Simulation summary

r²SCAN predicts that Ca$_{3}$Zn$_{4}$Ga$_{2}$ (No. 12) has a 3d orbital population per Zn atom (occupied states) of 10, a band center ε_3d − E$_{F}$ of occupied Zn states of -7.29 eV, a 4s orbital population per Ga atom (occupied states) of 1.6, a band center ε_4s − E$_{F}$ of occupied Ga states of -6.10 eV, a 4p orbital population per Ga atom (occupied states) of 3.6 and a band center ε_4p − E$_{F}$ of occupied Ga states of -1.77 eV. Measurements on KF·2H2O (Pmc21) find a refractive index of 1.352 (at 589 nm). r²SCAN+rVV10 shifted to the HSE06 gap predicts that KF·2H2O (Pmc21) has a refractive index n (λ → ∞) of 1.38, an electronic part of the relative permittivity (ε$_{el}$) of 1.90, an optical constant n at 589 nm of 1.39, a Δn(λ → ∞) of 0.006, a refractive-index anisotropy at 589 nm of 0.006 and an Abbe number (ν$_{d}$) of 94. r²SCAN predicts that Ti$_{4}$MnPd$_{15}$ (No. 123) has a formation energy per atom of -0.61 eV per atom. r²SCAN predicts that RhGe$_{4}$ (No. 152) has a mean imaginary part of the interband dielectric function from 800 to 2500 nm of 30. r²SCAN predicts that BaAg$_{2}$Al$_{2}$ (No. 129) has a L* (CIELAB colour) of 85, a colour parameter a* of 0.00, a color parameter b* of 6 and a chroma (C*$_{ab}$) of 6. HSE gives chalcopyrite MgSnAs$_{2}$ a theoretical E$_{g}$ (direct) of 1.29 eV, a theoretical band gap with SOC of 1.21 eV and a theoretical minimum vertical band gap in the presence of SOC of 1.21 eV. r²SCAN predicts that CsZnScTe$_{2}$Se (No. 63) has a r2SCAN band gap without spin-orbit coupling of 1.31 eV. r²SCAN gives Na$_{2}$Tl (No. 20) a theoretical band gap E$_{g}$ of 0.00 eV. r²SCAN gives Rb$_{2}$Pd(NO$_{2}$)$_{2}$Cl$_{2}$ (No. 64) a hole effective mass along c of 2.4 m₀, a m$_{h}$* along b of 2.4 m₀ and a m*$_{h}$,a of 12 m₀. r²SCAN gives SrSc(PO$_{4}$)$_{2}$ (No. 12) an electron effective mass at 2° from [101] of 0.65 m₀, an electron mass parallel to the b-axis of 6.5 m₀ and an electron effective mass at 14° from [10$\bar{1}$] of 8.1 m₀. r²SCAN+U+rVV10 predicts that KCuRhBr$_{6}$ (No. 5) has a Cu quadrupolar coupling magnitude of 83.3 MHz, a maximum copper nuclear quadrupole resonance (NQR) frequency of 41.7 MHz, a main component V$_{zz}$ of the EFG tensor at Rh of -2.11 ×10²¹ V/m² and a rhodium electric field gradient (EFG) asymmetry parameter of 0.92. r²SCAN gives AgIrO3 (P-1) a main component V$_{zz}$ of the EFG tensor at Ag of 4.40 ×10²¹ V/m² and a silver electric field gradient (EFG) asymmetry parameter of 0.91. r²SCAN predicts that SmAu2Si2 (I4/mmm, no. 139) has a worst-axis resistivity scaling figure of merit ρ$_{0}$ × λ of 17.8 ×10⁻¹⁶ Ω m². r²SCAN+rVV10 shifted to the HSE06 gap gives Sr$_{3}$Ga$_{2}$Sb$_{4}$ (No. 15) a theoretical excess of the optical onset over the energy gap of 0.81 eV, an energy at which direct absorption first reaches 10 per micrometre of 1.82 eV, a direct optical absorption coefficient α at λ = 589 nm of 15 per μm and an ideal solar cell efficiency for a 0.5 μm thick absorber with direct absorption only of 9.0 %. r²SCAN predicts that CaY2Co (C2/m) has a volume of 29.1 Å3/atom. r²SCAN predicts that Ca2Ir4CuGe3 (P-4m2) has a formation energy per atom of -0.60 eV per atom. r²SCAN gives RbPb$_{2}$Ta$_{3}$O$_{10}$ (No. 123) a m*$_{DOS}$ (electrons) of 0.89 m₀, a N$_{C}$ (300 K) of 2.1e+19 cm⁻³, a CB1–CB2 separation of 0.21 eV, a m$_{h}$* of 0.78 m₀, a m*$_{DOS}$,h of 1.8 m₀ and a N$_{v}$ at room temperature of 6.2e+19 cm⁻³. r²SCAN predicts that TaRuCu$_{2}$ (No. 139) has a density of states at the Fermi level of 0.41 per eV per atom. r²SCAN gives CoPt$_{4}$Cu$_{2}$ (No. 65) a real part of the dielectric constant at a wavelength of 633 nm of -13 and an imaginary part of the dielectric function at 633 nm of 25. r²SCAN + spin-orbit coupling gives C$_{7}$H$_{2}$AgI$_{3}$O$_{2}$ (No. 14) a valence-band spin-splitting energy of 0.00 meV, a valence-band linear Rashba/Dresselhaus spin-splitting coefficient of 0.00 eV Å, a spin splitting of the conduction band of 0.00 meV and a spin-splitting parameter α of the conduction band of 0.00 eV Å. r²SCAN gives YFe2In (Pmma) a density of states at the Fermi level of 0.61 per eV per atom. r²SCAN gives GdLuV$_{2}$O$_{8}$ (No. 119) a net magnetization of 0.51 T. HSE gives Cs$_{2}$PbMgBr$_{6}$ (No. 225) a theoretical E$_{g}$ (direct) of 4.22 eV, a theoretical band gap with SOC of 3.46 eV and a theoretical minimum vertical band gap in the presence of SOC of 3.82 eV. r²SCAN+rVV10 predicts that C6H10Br2Cl2CuN8 (P21/c) has an E$_{hull}$ of 336 meV atom⁻¹, an E$_{coh}$ of 4.12 eV per atom and a mass density of 2.42 g/cm³.